{"compound": "amorphous SiO2 with 4.1 OH/nm²", "system": "band of the O-H stretch of hydrogen-bonded OH bonded to Si (the 2nd highest in wavenumber of 3 such; one mode per cell) at the reacting site before the step O-H* + O-SiMe2(NMe2)* → (O)2SiMe2* + HNMe2 (earlier: SiMe2(NMe2)2 binds at O-H and loses NMe2 as HNMe2), computational cell 1.5 nm² in area", "method": "PBEsol", "remark": "not checked against measurements; one small patch, and a learned potential made the glass; rough, from few k-points", "IR intensity per cell summed over both in-plane directions [km/mol]": 2300}
{"compound": "bare silicon (001) surface with a 2×1 reconstruction", "system": "band of the Si-O stretch of OH bonded to Si (mixed with the motion of the slab's own bonds; bend of OH bonded to Si; the higher in wavenumber of 2 such; one mode per cell) at the reacting site after the step H2O(g) → OH* + H* (at the two atoms of one dimer (bare Si and bare Si)), computational cell 2.4 nm² in area", "method": "r2SCAN+rVV10", "remark": "not checked against measurements; this method's intensities are noisy on Si and Ge, and weak ones by twofold or more; the product may have lower forms", "out-of-plane IR intensity per cell [km/mol]": 0.6}
{"compound": "β-Si3N4(0001) covered with NH2 (6.0 nm⁻²) and NH (6.0 nm⁻²)", "system": "band of the Si-N stretch of NH2 bonded to Si (mixed with the motion of the slab's own bonds; 3 modes per cell) at the reacting site before the step N-H* + Hf(NEtMe)4 → N-Hf(NEtMe)3* + HNEtMe, computational cell 1.5 nm² in area", "method": "r2SCAN+rVV10", "remark": "not checked against measurements", "out-of-plane IR intensity per cell [km/mol]": 61}